compound; space group; theory; remark; result
Sn3SrSe4; Cmmm; HSE06; without spin-orbit coupling; calculated electronic band gap 0.13 eV
GaPr4Ge3; Pmm2; PBEsol; -; cell volume per atom 25.2 Å³ per atom
chalcopyrite-type CuPN2; -; PBEsol, with the gap widened to HSE06's; -; "electronic dielectric constant with a scissor shift to the HSE06 band gap 5.7; static dielectric constant with the band gap corrected to the HSE06 value 10.1"
SrPd3O6; Cmmm; r2SCAN; -; "phonon mean free path at 50% cumulative lattice thermal conductivity at 300 K (BTE, r2SCAN) 156.0 nm; r2SCAN BTE 4ph share of heat-carrying phonon scattering at T = 300 K 5.6 %"